{"compound": "MgHg2ZnTe4", "space_group": "P-4m2", "method": "DFT-HSE06", "remark": "without LO-TO splitting", "ω_max(Γ) [1/cm]": 271}
{"compound": "Ga2In2N3As", "space_group": "Cm", "method": "DFT-r2SCAN", "remark": "without LO-TO splitting", "ω_max(Γ) [1/cm]": 524}
{"compound": "Co2PtNiAl2", "space_group": "P4mm", "method": "PET-OMat-S (machine-learned potential)", "remark": "without LO-TO splitting", "ω_max(Γ) [1/cm]": 360}
{"compound": "chalcopyrite zinc tin diarsenide", "system": "at 2 GPa", "method": "DFT-PBEsol", "remark": "without LO-TO splitting", "ω_max(Γ) [1/cm]": 252}
{"compound": "Cs2KNaOI2", "space_group": "Immm", "system": "+2.4% biaxial strain in the (001) plane, other dimensions held", "method": "DFT-r2SCAN", "remark": "without LO-TO splitting", "ω_max(Γ) [1/cm]": 280}
{"compound": "SnGeSi2O8", "space_group": "P2/m", "method": "DFT-r2SCAN", "remark": "without LO-TO splitting", "ω_max(Γ) [1/cm]": 923}
{"compound": "TiIn", "space_group": "P4/mmm", "system": "on the lattice of MnIn", "method": "DFT-r2SCAN", "remark": "without LO-TO splitting", "ω_max(Γ) [1/cm]": 254}
{"compound": "AgCu2Al3", "space_group": "P-3m1", "method": "DFT-PBEsol", "remark": "without LO-TO splitting", "ω_max(Γ) [1/cm]": 304}
{"compound": "CdGeSe2", "space_group": "P4/mmm", "method": "DFT-HSE06", "remark": "without LO-TO splitting", "ω_max(Γ) [1/cm]": 154}
{"compound": "Ba2CdS3", "space_group": "Immm", "method": "DFT-PBEsol", "remark": "without LO-TO splitting", "ω_max(Γ) [1/cm]": 246}
{"compound": "Na2HgBi", "space_group": "Cmcm", "method": "DFT-PBEsol", "remark": "without LO-TO splitting", "ω_max(Γ) [1/cm]": 177}
{"compound": "CaAg2Ga3", "space_group": "P6/mmm", "method": "DFT-HSE06", "remark": "without LO-TO splitting", "ω_max(Γ) [1/cm]": 218}